Simulation summary

r2SCAN+rVV10 run on hydroxylated rutile SnO2(110), with 4.7 terminal OH and 4.7 bridging OH per nm², surface Sn atom (bonded to 5 O, and to O of the adsorbate; 1.9 Å below the adsorbate-free surface's top heavy atom) beside the adsorbed product of the step OH* + AcOH → OAc* + H2O, coverage 0.78 per nm² (remark: the product may have lower forms) finished: shortest bond length Sn-O = 2.05 Å, longest bond length Sn-O = 2.08 Å, bond length Sn-O (to the adsorbate) = 2.06 Å